| Crystal | Case | Functional | Remark | Result |
|---|---|---|---|---|
| clean Cu(111) | bis(cyclopentadienyl)ruthenium adsorbed on a full inhibitor layer of 3-hexyne (bound by hexyne → C6H9* + ½ H2; 2.7 per nm²), 1.48 nm² surface unit cell | transition-state theory on rev-vdW-DF2//r²SCAN+rVV10 | not checked against measurements; with estimated vibrations | Arrhenius activation energy E_a,des for desorption of the intact molecule, T = 250 °C 0.39 eV; common logarithm of k_des in s⁻¹ for the molecularly adsorbed species leaving intact at 150 °C 11.6; common logarithm of k_des in s⁻¹ for the molecularly adsorbed species leaving intact at 250 °C 12.5; common logarithm of k_des in s⁻¹ for the molecularly adsorbed species leaving intact at 350 °C 13.1 |
| clean Ru(0001) | (1-ethyl-1,4-cyclohexadiene)(ethylbenzene)ruthenium adsorbed on a full inhibitor layer of ethanol (bound by EtOH → C2H5O* + ½ H2; 5.7 per nm²), 1.57 nm² surface unit cell | transition-state theory on optB88-vdW//r²SCAN+rVV10 | not checked against measurements; with estimated vibrations | Arrhenius activation energy E_a,des for desorption of the intact molecule, T = 250 °C 0.86 eV; common logarithm of k_des in s⁻¹ for the molecularly adsorbed species leaving intact at 150 °C 8.8; common logarithm of k_des in s⁻¹ for the molecularly adsorbed species leaving intact at 250 °C 10.8; common logarithm of k_des in s⁻¹ for the molecularly adsorbed species leaving intact at 350 °C 12.1 |
| amorphous SiO₂ surface bearing 4.1 OH groups per nm² | tetrakis(dimethylamido)zirconium adsorbed on a full inhibitor layer of (dimethylamino)trimethylsilane (bound by SiMe3(NMe2) + H* → SiC3H9* + C2H7N; 2.8 per nm²), 1.45 nm² surface unit cell | transition-state theory on r²SCAN+rVV10 | not checked against measurements; one patch of a glass that a learned potential made; the slab has a lower form; with estimated vibrations | Arrhenius activation energy E_a,des for desorption of the intact molecule, T = 250 °C 0.63 eV; log10(A_des / s⁻¹) for molecular desorption at 250 °C 19.0; common logarithm of k_des in s⁻¹ for the molecularly adsorbed species leaving intact at 150 °C 11.5; common logarithm of k_des in s⁻¹ for the molecularly adsorbed species leaving intact at 250 °C 12.9 |
| AlN(0001) with θ(NH₂) = 0.75 and θ(NH₃) = 0.25 per top-layer Al atom | butanethiol adsorbed, 1.00 nm² surface unit cell | transition-state theory on ωB97M-V//r²SCAN+rVV10 | not checked against measurements; the polar slab has an unscreened field | Arrhenius activation energy E_a,des for desorption of the intact molecule, T = 250 °C 0.47 eV; common logarithm of k_des in s⁻¹ for the molecularly adsorbed species leaving intact at 150 °C 11.4; common logarithm of k_des in s⁻¹ for the molecularly adsorbed species leaving intact at 250 °C 12.5 |
| amorphous HfO₂ surface bearing 6.7 OH groups per nm² | ZrCl4 adsorbed, 1.19 nm² surface unit cell | transition-state theory on rev-vdW-DF2//r²SCAN+rVV10 | not checked against measurements; includes a surface proton's move; one patch of a glass that a learned potential made | Arrhenius activation energy E_a,des for desorption of the intact molecule, T = 250 °C 2.13 eV; common logarithm of k_des in s⁻¹ for the molecularly adsorbed species leaving intact at 150 °C -6.5; common logarithm of k_des in s⁻¹ for the molecularly adsorbed species leaving intact at 250 °C -1.6; common logarithm of k_des in s⁻¹ for the molecularly adsorbed species leaving intact at 350 °C 1.7; common logarithm of k_des in s⁻¹ for the molecularly adsorbed species leaving intact at 450 °C 4.0 |
| NH₂/NH-terminated amorphous Si₃N₄ (4.3 NH₂/nm², 4.3 NH/nm²) | (tert-butyl)(dimethylamino)dimethylsilane adsorbed, 1.16 nm² surface unit cell | transition-state theory on r²SCAN+rVV10 | not checked against measurements; one patch of a glass that a learned potential made; the slab has a lower form | Arrhenius activation energy E_a,des for desorption of the intact molecule, T = 250 °C 0.61 eV; log10(A_des / s⁻¹) for molecular desorption at 250 °C 18.4; common logarithm of k_des in s⁻¹ for the molecularly adsorbed species leaving intact at 150 °C 11.2; common logarithm of k_des in s⁻¹ for the molecularly adsorbed species leaving intact at 250 °C 12.6 |
| TiN(111), with a full layer of O in the places of the next N, and H on one O in three | tetrakis(dimethylamido)zirconium adsorbed, 0.93 nm² cell | transition-state theory on r²SCAN+rVV10 | not checked against measurements; a lower, reacted state exists | Arrhenius activation energy E_a,des for desorption of the intact molecule, T = 250 °C 0.57 eV; log10(A_des / s⁻¹) for molecular desorption at 250 °C 18.4; common logarithm of k_des in s⁻¹ for the molecularly adsorbed species leaving intact at 150 °C 11.6; common logarithm of k_des in s⁻¹ for the molecularly adsorbed species leaving intact at 250 °C 12.9 |
| amorphous Al₂O₃ surface bearing 7.2 OH groups per nm² | Mo(C6H6)2 adsorbed on a full inhibitor layer of acetylacetone (enol) (bound by Hacac + OH* → C5H7O2* + H2O; 3.6 per nm²), 1.11 nm² surface unit cell | transition-state theory on rev-vdW-DF2//r²SCAN+rVV10 | not checked against measurements; a structure isn't fully relaxed; one patch of a glass that a learned potential made; the slab has a lower form; with estimated vibrations | Arrhenius activation energy E_a,des for desorption of the intact molecule, T = 250 °C 0.47 eV; common logarithm of k_des in s⁻¹ for the molecularly adsorbed species leaving intact at 150 °C 10.8; common logarithm of k_des in s⁻¹ for the molecularly adsorbed species leaving intact at 250 °C 11.9; common logarithm of k_des in s⁻¹ for the molecularly adsorbed species leaving intact at 350 °C 12.6 |